Calculated properties

H2O adsorbed on Mo(321) with a precoverage of 3.6 N(CH3)2 nm⁻² (lateral cell area: 1.11 nm²) was studied in rev-vdW-DF2, where its net QTAIM charge on the adsorbate equals -0.10 e, its work function shift upon adsorption equals 0.02 eV and its top harmonic vibrational frequency of the adsorbed species equals 3425 1/cm.